DFT results

monoclinic Pb3Sn3Se4Te2 (C2/m, #12), +2.25% shear strain between [010] and [001] / PET-OMAD-S (machine-learned potential) / energy difference ΔE with respect to the unstrained lattice: 0.447 meV atom⁻¹ / stress in shear: 0.221 GPa
hexagonal CsSnSb (cesium tin antimonide) (P6_3mc, #186) / optPBE-vdW / electron effective mass: 0.65 m0
tetragonal MgSn3N4 (magnesium tin nitride) (I4/mmm, #139) / MACE-MPA-0 (machine-learned potential) (remark: without LO-TO splitting) / highest phonon wavenumber at q = 0 (without LO–TO splitting): 275 cm^-1
rhombohedral CsBiSSe (R3m, #160), +0.8% biaxial strain in the (0001) plane / DD-r²SCANH / calculated bandgap: 1.94 eV
triclinic C10H22MnN4O16P4 (P-1, #2) / r²SCAN+rVV10 / largest local spin magnetic moment μ_spin: 4.397 μB
Fe2Co2Al (R-3m) / PBEsol / elastic stiffness constant C44: 86.36 GPa / Voigt-Reuss-Hill Poisson ratio ν_VRH: 0.284 / longitudinal wave velocity of the polycrystalline aggregate: 6.603 km/s / aggregate shear-wave velocity V_S: 3.626 km/s / Θ_D (elastic): 538.7 K
rhombohedral ordered GaTe0.25Se0.75 (R3m, #160) / HSE06+D3 / average volume per atom: 26.5 Å^3/atom
MnPd (P4/mmm) / LDA / net magnetic moment μ: 0.00 μB/atom
trigonal Ti5Cu3Ga2 intermetallic (P3m1, #156) / rev-vdW-DF2 / net magnetic moment μ: 0.04 μB/atom
triclinic C3H7PO2 (P-1, #2), at 4 GPa / r²SCAN+D3(BJ) / average volume per atom: 8.1 Å^3/atom
triclinic C14H4S12 (P-1, #2), -2% biaxial strain in the (001) plane / DD-r²SCANH / calculated bandgap: 2.60 eV
LuMn2B6 (Immm) / PBEsol / net magnetic moment μ: 0.12 μB/atom